Simulation summary

Calculations on Sn interstitial in a-LaAlO3 (q = +4, EF = Eg/2 above the VBM, average of the lowest-energy sites of all cells) with DFT-r2SCAN (remark: not checked against measurements; a learned potential made the glass) yield an E_sol (ref. bulk Sn) of 1.80 eV and a formation energy with μ_Sn set to the energy of an isolated Sn atom of -1.33 eV.
With ωB97M-V/SMD//B3LYP-D4, we obtain for the intermediate in the aqueous oxidation of the Si-H bond of Si-H at a corner of a ten-atom cage cut from silicon and capped with H, as on a (111) face (a cluster model of silicon) by H2O2 with NH3 (3 further explicit waters, etchant at 1 mol/L, its parts already together, multistep oxidation; at this point: adduct) a WBI of the Si–H bond to the leaving group of 0.89, an IAO charge on the central Si atom of 0.32 e, a partial charge on the leaving hydrogen from intrinsic atomic orbital analysis of -0.14 e and a Wiberg index of the Si–O bond just formed of 0.30.